compound; symmetry; case; functional; remark; result
orthorhombic Mo₃Ta; Immm; -; r2SCAN+SOC; -; density of states within about 0.2 eV of the Fermi level 0.425 states/eV per atom
cubic GaPd₂Mn; Fm-3m; -; LDA+SOC; -; "density of states within about 0.2 eV of the Fermi level 0.525 states/eV per atom; largest spin moment on one atom 3.659 μB; largest orbital moment on one atom, in size 0.018 μB"
cubic NbSrF₆; Fm-3m; uniaxial ε_[110] = -3.6%, ε⊥ = 0; DFT-LDA; -; "density of states within about 0.2 eV of the Fermi level 1.578 states/eV per atom; energy relative to the unstrained cell 7.774 meV/atom; uniaxial stress, positive in tension -3.565 GPa"
rhombohedral AgCo₄Ti₃; R-3m; at the lattice parameters of Ti₃Co₄Cu; r2SCAN meta-GGA; -; "density of states within about 0.2 eV of the Fermi level 0.705 states/eV per atom; shear modulus (Hill average) 62.27 GPa; Young's modulus (Hill average) 172.1 GPa; elastic constant C11 362.5 GPa; elastic constant C12 201.6 GPa; elastic constant C13 174.3 GPa"
tetragonal PdMn₂Zr₃; P4/mmm; -; WC; doubtful: the average over energy may be far from the value at the Fermi level itself, and can even change the other way; density of states within about 0.2 eV of the Fermi level 0.596 states/eV per atom
La4IrSeS2; P2/m; +2.4% uniaxial strain along [001]; vdW-DF2; -; density of states within about 0.2 eV of the Fermi level 0.769 states/eV per atom
trigonal Sn₂Zn₂SrBa; P-3m1; biaxially strained by -2.4% in the (0001) plane; DFT (PBEsol); -; "density of states within about 0.2 eV of the Fermi level 0.306 states/eV per atom; energy relative to the unstrained cell 9.485 meV/atom; mean in-plane stress, positive in tension -2.315 GPa"
orthorhombic GeSe; Pmma; at the lattice parameters of GeS; HSE06+D3(BJ); -; density of states within about 0.2 eV of the Fermi level 0.028 states/eV per atom